DFT results

When the hexagonal titanium(0001)/monoclinic alumina(100) interface is calculated with r2SCAN+rVV10, the shortest distance across is 2.08 Å and the interface dipole is 1.92 eV.
When the trigonal nickel ditelluride (0001)/monoclinic bismuth disulfide (10-1) interface is calculated with r2SCAN+rVV10, the shortest distance across is 2.59 Å.
We ran r2SCAN+rVV10 on the bcc potassium(111)/rhombohedral antimony triiodide (0001) interface and found that its shortest distance across is 3.23 Å and its interface dipole is -1.88 eV.
We ran r2SCAN+rVV10 on the cubic titanium nitride (100)/rhombohedral zinc hexafluorostannate (11-20) interface and found that its shortest distance across is 1.90 Å and its interface dipole is -3.19 eV.
When the cubic SrMg(110)/zinc-blende zinc telluride (110) interface is calculated with r2SCAN+rVV10, the shortest distance across is 2.89 Å and the interface dipole is -1.47 eV.
When the tetragonal titanium trialuminide (112)/scheelite calcium tungstate (001) interface is calculated with r2SCAN+rVV10, the shortest distance across is 1.83 Å and the interface dipole is -0.105 eV.
When Pmmn Ag3Sn(100) on F-43m BAs(111)B is calculated with r2SCAN+rVV10, the shortest distance across is 2.56 Å.
We ran r2SCAN+rVV10 on Fm-3m TiN(100) on C2/c BiO2(11-1) and found that its shortest distance across is 1.69 Å and its interface dipole is -2.51 eV.
We ran r2SCAN+rVV10 on the hexagonal magnesium(10-10)/tetragonal digallium pentatelluride (121) interface, fit 3 and found that its shortest distance across is 2.74 Å and its interface dipole is -1.03 eV.
When the rhombohedral yttrium oxyfluoride (0001)/cubic boron phosphide (111)B interface is calculated with r2SCAN+rVV10, the shortest distance across is 3.02 Å.
When Fm-3m HfN(100) on I-42d AgInTe2(110), fit 2 is calculated with r2SCAN+rVV10, the shortest distance across is 2.93 Å and the interface dipole is -2.06 eV.
We ran r2SCAN+rVV10 on the WC-type molybdenum phosphide (10-10)/monoclinic HZO(001) [ferroelectric hafnia (100)] interface, fit 2 and found that its shortest distance across is 1.67 Å and its interface dipole is 0.897 eV.
When the hexagonal rhenium(0001)/indium monoselenide (0001) (P6_3/mmc) interface is calculated with r2SCAN+rVV10, the shortest distance across is 2.59 Å and the interface dipole is 0.733 eV.
We ran r2SCAN+rVV10 on the B2 YAg(110)/orthorhombic scandium aluminate (001) interface and found that its shortest distance across is 2.23 Å and its interface dipole is 0.117 eV.
We ran r2SCAN+rVV10 on P6/mmm YB2(10-10) on Pnma Cd2GeAs4(100), fit 2 and found that its shortest distance across is 1.98 Å and its interface dipole is 0.663 eV.
When the δ-Ni2Si(101)/tetragonal copper indium diselenide (110) interface is calculated with r2SCAN+rVV10, the shortest distance across is 2.37 Å and the interface dipole is 0.468 eV.